Q: What does r²SCAN give for Ba2Sr6RhPt (Fm-3m)?
A: The unscreened plasma frequency is 2.41 eV, the Fermi-surface rms average of vF is 3.95 ×10⁵ m/s, the ρλ is 35.4 ×10⁻¹⁶ Ω m² and the spin polarization P of the electric current is -25 %.

Q: What does r²SCAN give for VPdB (Cmcm)?
A: The unscreened plasma frequency is 5.05 eV, the Fermi-surface rms average of vF is 3.97 ×10⁵ m/s, the ρλ is 8.67 ×10⁻¹⁶ Ω m², the ħω_p,min is 2.74 eV, the maximum plasma energy ħω_p is 5.91 eV and the resistivity scaling figure of merit ρλ for the best axis is 6.28 ×10⁻¹⁶ Ω m².

Task: estimate the r²SCAN result for PdIrFe (P4/nmm, No. 129).
Answer: unscreened plasma frequency 3.63 eV, Fermi-surface rms average of vF 2.99 ×10⁵ m/s, ρλ 12.5 ×10⁻¹⁶ Ω m², ħω_p,min 2.44 eV, maximum plasma energy ħω_p 4.10 eV and resistivity scaling figure of merit ρλ for the best axis 10.4 ×10⁻¹⁶ Ω m²

Q: What does r²SCAN give for InZnIrLa2 (P2_1/m, No. 11)?
A: The unscreened plasma frequency is 2.85 eV, the Fermi-surface rms average of vF is 3.90 ×10⁵ m/s, the ρλ is 25.4 ×10⁻¹⁶ Ω m², the ħω_p,min is 2.35 eV, the maximum plasma energy ħω_p is 3.27 eV and the resistivity scaling figure of merit ρλ for the best axis is 20.6 ×10⁻¹⁶ Ω m².